compound; system; functional; remark; result
an isolated pair of neutral Y and Ru atoms; lowest electronic state found, relative to the separate atoms; scalar-relativistic LDA; not checked against measurements; "interaction energy (1.3 Å apart) 34.10 eV; interaction energy (1.4 Å apart) 17.23 eV; interaction energy (1.5 Å apart) 6.795 eV; interaction energy (1.6 Å apart) 0.502 eV; interaction energy (1.8 Å apart) -5.025 eV; interaction energy (2 Å apart) -6.066 eV"
antipolar orthorhombic (Pbca) HfO2 with Ga on 12.5% of the cation sites and Nb on 12.5% of the cation sites; stress-free, one quasi-random Hf24Ga4Nb4O64 cell; r2SCAN+rVV10; not checked against measurements; "shortest edge of the pseudocubic cell 4.944 Å; middle edge of the pseudocubic cell 5.012 Å; longest edge of the pseudocubic cell 5.169 Å"